DFT results

Crystal	Symmetry	System	Method	Result
CoPd2	C2/m	spins ferromagnetic	HSE12s	magnetic moment per atom 0.96 μB/atom
PbSbNO2	P4/mmm	-	rSCAN	DOS within ~0.2 eV of EF 0.090 states/eV per atom